Mg2ZrO4 (Imma) | rigid-ion Morse (force field) | volume 12 Å³ per atom
Ga4PAsSb2 (Pmm2), -1.5% uniaxial strain along [010] | DFT (PBEsol) | volume 25 Å³ per atom
Sr2ZrAlO6 (Fm-3m) | MACE-MPA-0 (machine-learned potential) (remark: without LO-TO splitting) | highest zone-center phonon frequency 722 cm⁻¹
KInH2F4 (I422) | vdW-DF2 | elastic constant C13 20.44 GPa | elastic constant C33 53.37 GPa | elastic constant C44 7.42 GPa | Poisson's ratio (Hill average) 0.342 | longitudinal speed of sound in a polycrystal 3.809 km/s | transverse speed of sound in a polycrystal 1.868 km/s